Compound	Case	Theory	Remark	Adsorption energy before reaction (negative if bound) [eV]
α-cristobalite SiO2(101) at a single-silanol coverage of 4.9 groups/nm²	etch step (*NH)Si(CH3)3 + HF(g) → *NH2 + SiF(CH3)3(g) (HF breaking the last Si-N back bond), 1.63 nm² surface cell	RPBE//r²SCAN+rVV10	not checked against measurements; a proton is already shared or passed in the adsorbed state	-0.41